First-principles data

| Compound | Space group | System | Theory | Total energy per atom referenced to zero strain [meV/atom] | Mean in-plane normal stress in the tension-positive convention [GPa] |
|---|---|---|---|---|---|
| aluminum monoxycarbide | R$\bar{3}$m | biaxially strained by +1% in the (11$\bar{2}$0) plane | MACE-MPA-0 (machine-learned potential) | 2.009 | 3.058 |